First-principles data

Task: estimate the r2SCAN result for an O vacancy holding one H in amorphous InGaZnO4 (charge +1, with H bonded to In at 1.91 Å, In at 1.95 Å, and 2.53 Å from the nearest O) (remark: a learned potential made the glass; this method's wavenumbers just missed their lab check).
Answer: highest harmonic wavenumber of H 1485 cm-1 and Bader charge of H -0.47 e